We ran HSE06 ΔSCF on r2SCAN+rVV10 geometries on a Cl atom (in BCl2; bonded to B; one of 2 alike) of the adsorbed product of the step O-H* + BCl3 → O-BCl2* + HCl on SiO2(101) (α-cristobalite, single SiOH: 4.9 nm⁻²) (surface coverage 0.61 nm⁻²) (remark: its lab check passed, but had no case like this; the product may have lower forms) and found that its BE(Cl 2p3/2) relative to E_vac of the surface prior to adsorption (single-line experimental calibration) is 205.94 eV.